GaZnGeN3 (Cc)
functional: DFT-r2SCAN
ΔHf: -0.43 eV atom⁻¹

FeMnBiBaO5 (P4/nmm)
functional: r2SCAN+U
ΔHf: -2.00 eV atom⁻¹

PbCaSr2O (P4/mmm)
functional: r2SCAN+rVV10
ΔHf: -1.71 eV atom⁻¹

Co2Mn3SiO10(OH)2 (P2/m)
functional: r2SCAN+rVV10
ΔHf: -1.85 eV atom⁻¹

RuCrSrBaO6 (P63mc)
functional: DFT-r2SCAN
ΔHf: -2.39 eV atom⁻¹

MnSc2HfSe6 (Fdd2)
functional: r2SCAN+rVV10
ΔHf: -1.59 eV atom⁻¹

Ta7LuO19 (P-6c2)
functional: DFT-HSE06
ΔHf: -3.03 eV atom⁻¹

VWSi2 (Ibam)
functional: DFT-r2SCAN
ΔHf: -0.15 eV atom⁻¹

TiAlScO5 (Pbam)
functional: DFT-r2SCAN
ΔHf: -3.39 eV atom⁻¹

Zr (Fm-3m)
functional: DFT-r2SCAN
ΔHf: 0.07 eV atom⁻¹

Cs3RuO2 (P42/mnm)
functional: r2SCANh
ΔHf: -0.94 eV atom⁻¹

Al4Rh3Ni (I4/mmm)
functional: DFT-r2SCAN
ΔHf: -1.01 eV atom⁻¹

WO7N2 (P21)
functional: r2SCAN+rVV10
ΔHf: -1.04 eV atom⁻¹

RuBa3P3 (C2/m)
functional: DFT-r2SCAN
ΔHf: -0.88 eV atom⁻¹

InGeO (C2/m)
functional: DFT-r2SCAN
ΔHf: -0.93 eV atom⁻¹

W3Sn2 (P21/m)
functional: DFT-r2SCAN
ΔHf: 0.10 eV atom⁻¹

Ni4ScP2 (Cmmm)
functional: DFT-r2SCAN
ΔHf: -0.72 eV atom⁻¹

Sn3Mn5Zr2 (Pmm2)
functional: DFT-r2SCAN
ΔHf: 0.00 eV atom⁻¹

V3MgO8 (P21/c)
functional: r2SCAN+U
ΔHf: -2.52 eV atom⁻¹

CaMn2GeN4 (P1)
functional: DFT-r2SCAN
ΔHf: -0.63 eV atom⁻¹

Ni4CaO6 (Cmcm)
functional: r2SCAN+U
ΔHf: -1.47 eV atom⁻¹

VSi (P21/m)
functional: DFT-r2SCAN
ΔHf: -0.26 eV atom⁻¹

MoNb2O6 (Pna21)
functional: DFT-HSE06
ΔHf: -2.43 eV atom⁻¹

AlPO4 (P1)
functional: DFT-r2SCAN
ΔHf: -2.49 eV atom⁻¹
measured: AlPO4 (hexagonal, P3121): formation enthalpy -1733 kJ/mol (298 K)

Sn5Fe10Nb3Ti2 (I4/mmm)
functional: DFT-r2SCAN
ΔHf: -0.07 eV atom⁻¹

HfSr3O5 (P4/nmm)
functional: DFT-r2SCAN
ΔHf: -3.21 eV atom⁻¹

Sc3FeNa2O7 (P63/mmc)
functional: r2SCAN+U
ΔHf: -3.02 eV atom⁻¹

CaPbB2O6 (R-3)
functional: DFT-r2SCAN
ΔHf: -2.35 eV atom⁻¹

LaV3SiBi (P-6m2)
functional: DFT-r2SCAN
ΔHf: -0.20 eV atom⁻¹

CrInZn2S5 (P21/c)
functional: r2SCAN+rVV10
ΔHf: -0.91 eV atom⁻¹

NiSc2O5 (C2/c)
functional: r2SCAN+U
ΔHf: -2.60 eV atom⁻¹

Sb2B9N9 (P321)
functional: r2SCAN+rVV10
ΔHf: -1.25 eV atom⁻¹